Q: What does GFN1-xTB (tight binding) give for SiGe (C2/c, monoclinic)?
A: The mean atomic volume is 23.1 Å3/atom.

Task: estimate the SCAN result for PdPtGeSi (Pm, monoclinic) (+1.5% biaxial strain in the (001) plane, other dimensions held).
Answer: calculated band gap Eg 0.00 eV

Task: estimate the PBE+D3 result for Mg4SiGe (R-3m) (+1.6% biaxial strain in the (0001) plane) (remark: doubtful: the gap is so narrow that the bands may be crossed or inverted).
Answer: calculated minimum vertical band gap 0.709 eV

Task: estimate the GGA-PBE result for a 2D slab of TaMoS2Se2.
Answer: work function φ 5.59 eV

Task: estimate the GGA-PBEsol result for ZrNbW2N4 (Pmm2, orthorhombic) (-0.5% biaxial strain in the (001) plane).
Answer: DOS within ~0.2 eV of EF 0.255 states/eV per atom, strain energy 1.180 meV atom⁻¹ and mean in-plane normal stress in the tension-positive convention -3.382 GPa

Task: estimate the r²SCAN result for PbGe2Se3 (Immm, orthorhombic).
Answer: mean atomic volume 24.7 Å3/atom

Task: estimate the GGA-PBEsol result for BiSi2NbO8 (I-4m2, tetragonal) (+1.5% uniaxial strain along [001]).
Answer: hole eff. mass (directional harmonic avg.) 0.525 m_e, strain energy 2.863 meV atom⁻¹ and uniaxial stress (tension positive) 5.163 GPa

Q: What does GGA-PBE give for RhCo (P3m1, trigonal) (remark: not the ground state)?
A: The mean atomic volume is 12.7 Å3/atom.

Q: What does PBE0@PBE give for BeCl2 (Ibam, orthorhombic) (on the lattice of BeBr2)?
A: The calculated minimum vertical band gap is 8.568 eV.

Q: What does GGA-PBE give for a 2D slab of PbO (-2% biaxial strain in its plane)?
A: The strain energy is 6.496 meV atom⁻¹ and the average in-plane stress σ2D (+ tensile, − compressive) is -1.174 N/m.

Q: What does PET-OMat-S (machine-learned potential) give for Sr2SmIn (Fm-3m)?
A: The elastic tensor component C11 is 14.31 GPa, the elastic tensor component C12 is 24.69 GPa and the elastic tensor component C44 is 20.04 GPa.

Task: estimate the LDA result for GaP.
Answer: hole eff. mass (directional harmonic avg.) 0.198 m_e
Experimentally, it has a hole mass of 0.67 m_e (300 K).